Calculated properties

pyrochlore Y2Hf2O7 by Meep, on r²SCAN with the gap of HSE06 -> wire-grid extinction ratio at 193 nm 4.6 dB, wire-grid transmittance at 193 nm 68 %
magnesium zinc nitride Mg2ZnN2 (I4/mmm) by Meep, on r²SCAN with the gap of HSE06 -> wire-grid extinction ratio at 193 nm 41.2 dB, wire-grid transmittance at 193 nm 27 %
silver tantalum niobium oxide Ag2TaNbO6 (R3) by Meep, on r²SCAN+rVV10 with the gap of HSE06 -> wire-grid extinction ratio at 193 nm 38.0 dB, wire-grid transmittance at 193 nm 25 %
mercury tantalum selenide Hg2Ta3Se6 (P3m1), gap: HSE06, wavelength: 193, period: 100, width: 30, height: 150 by Meep, on r²SCAN+rVV10 -> wire-grid extinction ratio at 193 nm 23.5 dB, wire-grid transmittance at 193 nm 29 %
NaSrCaGeN3 (C2/m) by Meep, on r²SCAN with the gap of HSE06 -> wire-grid extinction ratio at 193 nm 41.5 dB, wire-grid transmittance at 193 nm 28 %
Pt4SeS3 (P-42m), gap: G0W0, wavelength: 193, period: 100, width: 30, height: 150 by Meep, on r²SCAN with the gap of G0W0 from r²SCAN -> wire-grid extinction ratio at 193 nm 34.4 dB, wire-grid transmittance at 193 nm 25 %
SrMg3GeN4 (P42/m) by Meep, on r²SCAN with the gap of HSE06 -> wire-grid extinction ratio at 193 nm 32.2 dB, wire-grid transmittance at 193 nm 30 %
cadmium zinc sulfide CdZn2S3 (Cc) by Meep, on r²SCAN with the gap of HSE06 -> wire-grid extinction ratio at 193 nm 34.6 dB, wire-grid transmittance at 193 nm 12 %
Ac2HPO2 (Imm2) by Meep, on r²SCAN+D4 with the gap of HSE06 -> wire-grid extinction ratio at 193 nm 22.9 dB, wire-grid transmittance at 193 nm 28 %
calcium vanadium oxide Ca2V2O7 (C2/m) by Meep, on r²SCAN with the gap of HSE06 -> wire-grid extinction ratio at 193 nm 21.9 dB, wire-grid transmittance at 193 nm 33 %
K4Ba2Y2Se6IBr (Pm) by Meep, on r²SCAN with the gap of HSE06 -> wire-grid extinction ratio at 193 nm 51.7 dB, wire-grid transmittance at 193 nm 28 %
t-Na3PS4 by Meep, on r²SCAN+rVV10 with the gap of HSE06 -> wire-grid extinction ratio at 193 nm 36.1 dB, wire-grid transmittance at 193 nm 23 %
Na3Y2ScS6 (C2/m) by Meep, on r²SCAN with the gap of HSE06 -> wire-grid extinction ratio at 193 nm 38.3 dB, wire-grid transmittance at 193 nm 25 %
KBa11Ru4H24O3F (P4/m) by Meep, on r²SCAN with the gap of HSE06 -> wire-grid extinction ratio at 193 nm 45.2 dB, wire-grid transmittance at 193 nm 27 %
Zn4In15GaO4N16 (P1) by Meep, on r²SCAN+rVV10 with the gap of HSE06 -> wire-grid extinction ratio at 193 nm 50.8 dB
aluminum titanium niobium oxide AlTiNbO6 (P42nm) by Meep, on r²SCAN with the gap of HSE06 -> wire-grid extinction ratio at 193 nm 25.8 dB, wire-grid transmittance at 193 nm 28 %
Cd2Te3I2Br2 (P-3m1), gap: G0W0, wavelength: 193, period: 100, width: 30, height: 150 by Meep, on r²SCAN+D4 with the gap of G0W0 from r²SCAN -> wire-grid extinction ratio at 193 nm 30.8 dB, wire-grid transmittance at 193 nm 29 %
K14TlY10Sc5S30 (C2) by Meep, on r²SCAN with the gap of HSE06 -> wire-grid extinction ratio at 193 nm 48.2 dB
yttrium scandium oxide Y7ScO12 (C2/c) by Meep, on r²SCAN with the gap of HSE06 -> wire-grid extinction ratio at 193 nm 7.5 dB, wire-grid transmittance at 193 nm 54 %
indium rhodium oxide InRhO3 (Pnma), gap: HSE06, wavelength: 193, period: 100, width: 30, height: 150 by Meep, on r²SCAN with the gap of HSE06 -> wire-grid extinction ratio at 193 nm 32.6 dB, wire-grid transmittance at 193 nm 26 %
Sn3TeS5 (I212121) by Meep, on r²SCAN+rVV10 with the gap of HSE06 -> wire-grid extinction ratio at 193 nm 26.5 dB, wire-grid transmittance at 193 nm 28 %
Li2SnSe2Cl2 (R-3m) by Meep, on r²SCAN with the gap of HSE06 -> wire-grid extinction ratio at 193 nm 33.0 dB, wire-grid transmittance at 193 nm 28 %
strontium lanthanum niobium oxide Sr2La3Nb3O14 (P21) by Meep, on r²SCAN with the gap of HSE06 -> wire-grid extinction ratio at 193 nm 49.2 dB, wire-grid transmittance at 193 nm 28 %
nickel vanadium oxide NiV2O6 (C2/m), gap: own, wavelength: 193, period: 100, width: 30, height: 150 by Meep, on r²SCAN+U -> wire-grid extinction ratio at 193 nm 33.2 dB, wire-grid transmittance at 193 nm 26 %
Ca3MgTeSeBr4 (R3m) by Meep, on r²SCAN with the gap of HSE06 -> wire-grid extinction ratio at 193 nm 37.3 dB, wire-grid transmittance at 193 nm 26 %
Li-Mg-Pt compound LiMgPt6 (Fm-3m) by Meep, on r²SCAN -> wire-grid extinction ratio at 193 nm 16.0 dB, wire-grid transmittance at 193 nm 26 %
zinc titanium tin nitride Zn2TiSnN4 (Pmn21), gap: HSE06, wavelength: 193, period: 100, width: 30, height: 150 by an index that was given by hand (remark: with an index that was given by hand) -> wire-grid extinction ratio at 193 nm 62.9 dB, wire-grid transmittance at 193 nm 28 %, film's refractive index n at 193 nm 2.21, film's extinction coefficient k at 193 nm 1.18
iron tantalum oxide Fe7TaO12 (Cc) by Meep, on r²SCAN with the gap of HSE06 -> wire-grid extinction ratio at 193 nm 28.8 dB, wire-grid transmittance at 193 nm 28 %
iron palladium phosphide FePdP (P-62m) by Meep, on r²SCAN -> wire-grid extinction ratio at 193 nm 28.2 dB, wire-grid transmittance at 193 nm 28 %
GeOS (I212121) by Meep, on r²SCAN with the gap of HSE06 -> wire-grid extinction ratio at 193 nm 37.5 dB, wire-grid transmittance at 193 nm 29 %
magnesium chromium tantalum oxide Mg2CrTa2O8 (P-1) by Meep, on r²SCAN+U with the gap of HSE06 -> wire-grid extinction ratio at 193 nm 6.8 dB, wire-grid transmittance at 193 nm 62 %
silver copper tantalum selenide AgCu2TaSe4 (P-42m) by Meep, on r²SCAN+rVV10 with the gap of HSE06 -> wire-grid extinction ratio at 193 nm 38.3 dB, wire-grid transmittance at 193 nm 28 %